Calculated properties

With PBE, we obtain for CuAlNBr (space group I212121) (-1.6% biaxial strain in the (001) plane) a calculated band gap of 0.4 eV.